Calculated properties

We ran DFT (r2SCAN) on an O atom (bonded to 1 Ga and 3 Zn; 2.48 Å from the defect) at an O vacancy (charge 0; the missing O was bonded to 1 Ga and 3 Zn; nearest metals Zn at 1.5 Å, Zn at 1.6 Å, Zn at 1.9 Å, Ga at 2.6 Å and Zn at 3.1 Å) in a-InGaZnO (In:Ga:Zn = 1:3:6) (remark: such values missed their lab check; a learned potential made the glass; includes a lasting rearrangement of the glass; the sign means little, as η is near 1) and found that its C_Q (e²qQ/h) of ¹⁷O is 2.16 MHz and its quadrupolar asymmetry parameter η_Q is 1.